| Formula | Space group | Theory | Maximum spin magnetic moment on a single atom [μB] |
|---|---|---|---|
| rhombohedral In<sub>3</sub>TiMg<sub>2</sub>S<sub>8</sub> | No. 166 | r2SCAN | 0.851 |